Calculated properties

Ag (Fm-3m), (111) surface, 21.1 Å film / PBE+D3 (remark: doubtful: it includes the strain energy of another functional's geometry) / surface energy γ 1.40 J/m2; vs lab value: Ag (Fm-3m): mean surface energy = 1.14 J/m² (crystal-vapor)
tetragonal Ba3Sr3GaBiO2 (P-4m2), neutral strontium vacancy (V_Sr) (12-fold site), 30-atom cell / BLYP / DOS near EF (about ±0.4 eV) 0.336 states/eV per atom